{"formula": "hydroxylated m-HfO2(001) (7.6 bridging OH nm⁻²) after exchange of 7.6 OH nm⁻² for Br", "case": "1.05 nm² cell", "xc": "r2SCAN+rVV10", "number of broken back bonds in the cell": 0.0}